Ta2CSi (Pmc21) by DFT-PBEsol -> calculated band gap 0.00 eV
Nb3Ta2As5 (C2/m) by DFT-r2SCAN -> calculated band gap 0.00 eV